Computed values

crystal; symmetry; case; theory; remark; result
Mo3VS8; Imm2; Nb substituting for Mo (site 2 of 2), 1 in 6; PBE+D3(BJ); doubtful; "DOS within ~0.4 eV of E_F 0.318 states/eV per atom; spin polarization around the Fermi energy -4.90 %; total magnetic moment per cell 0.617 μB"
HfRh3; Pm-3m; Ti substituting for Hf, 1 in 8; r²SCAN+SOC; -; DOS within ~0.4 eV of E_F 0.850 states/eV per atom
Pb3SiC2; -; B substitutional on C (4-fold site) in a sheet, 1/8 substitution; PBE; -; DOS within ~0.4 eV of E_F 0.297 states/eV per atom
ZrHfGe2Si2; C2, #5; -; LDA; -; DOS within ~0.4 eV of E_F 0.345 states/eV per atom
Hf3TiN4; Pm-3m, #221; Nb substitutional on Ti, 1/4 substitution; LAK; doubtful; DOS within ~0.4 eV of E_F 0.346 states/eV per atom
Ga4C; R-3m, #166; neutral missing C atom (4-fold site), 30-atom supercell; PBEsol; -; DOS within ~0.4 eV of E_F 0.267 states/eV per atom
CoAgCu2; Pmm2, #25; Li substitutional on Ag, 12.5% Li-doped; PBEsol; -; "DOS within ~0.4 eV of E_F 0.825 states/eV per atom; spin polarization around the Fermi energy -59.40 %; total magnetic moment per cell 12.05 μB; largest local magnetic moment (spin contribution) 1.528 μB"
Hf2CH; R-3m, #166; P substitutional on C, 1/7 substitution; PBE; -; DOS within ~0.4 eV of E_F 0.438 states/eV per atom
Ge2Si3C3Sn2; P3m1, #156; -; PBEsol; -; DOS within ~0.4 eV of E_F 0.088 states/eV per atom
CuAl2-type CrSb2; I4/mcm; (101) surface, 10.6 Å film; r²SCAN; -; "DOS within ~0.4 eV of E_F 0.586 states/eV per atom; spin polarization around the Fermi energy 6.14 %; largest local magnetic moment (spin contribution) 3.442 μB"
Fe2VN3; P3m1, #156; Mn substitutional on vanadium, 1/4 substitution; LDA; -; "DOS within ~0.4 eV of E_F 0.740 states/eV per atom; spin polarization around the Fermi energy -4.38 %; largest local magnetic moment (spin contribution) 1.048 μB"
NiPtPdAu; Cm, #8; -; PBEsol; doubtful: the average over energy may be far from the value at the Fermi level itself, and can even change the other way; "DOS within ~0.4 eV of E_F 1.321 states/eV per atom; spin polarization around the Fermi energy -45.26 %"
Mg4P2Se; P4/mmm, #123; neutral missing Mg atom (next to 2 P and 2 Se), 28-atom supercell; rSCAN; -; DOS within ~0.4 eV of E_F 0.422 states/eV per atom
FePtNi6; P4/mmm, #123; Au substitutional on Ni (next to 8 Ni and 4 Pt), 4.17% Au-doped; PBEsol; -; "DOS within ~0.4 eV of E_F 1.187 states/eV per atom; spin polarization around the Fermi energy -46.54 %; total magnetic moment per cell 26.2 μB; largest local magnetic moment (spin contribution) 2.811 μB"
CoNi2Si6; P-3m1, #164; In substitutional on Si (next to 4 Ni), 16.7% In-doped; PBE; -; DOS within ~0.4 eV of E_F 0.288 states/eV per atom
Zr2Al; I4/mcm, #140; -; LDA; -; DOS within ~0.4 eV of E_F 1.127 states/eV per atom
Pt2Se3Te; P-3m1; neutral Se interstitial, 36-atom cell; rev-vdW-DF2; -; DOS within ~0.4 eV of E_F 0.311 states/eV per atom
TiAlSi; Fdd2, #43; -; PW91; -; DOS within ~0.4 eV of E_F 0.787 states/eV per atom
GeSi7; R3, #146; Sb substitutional on Ge, 1/4 substitution; LDA; -; DOS within ~0.4 eV of E_F 0.193 states/eV per atom
TaNb2N3; Pmn2_1, #31; S substitutional on N (next to 5 Nb and 1 Ta), 16.7% S-doped; SCAN; -; DOS within ~0.4 eV of E_F 0.184 states/eV per atom
MoP2; C2/m, #12; -; optB88-vdW; -; DOS within ~0.4 eV of E_F 0.276 states/eV per atom
TiPtSe3Te; -; nanosheet; r²SCAN; -; DOS within ~0.4 eV of E_F 0.172 states/eV per atom
HfZrC2; P4/mmm, #123; P substitutional on C (next to 2 Hf and 4 Zr), 1/16 substitution; PBE; -; DOS within ~0.4 eV of E_F 0.164 states/eV per atom
CoB; Pnma, #62; -; PBEsol; -; DOS within ~0.4 eV of E_F 0.309 states/eV per atom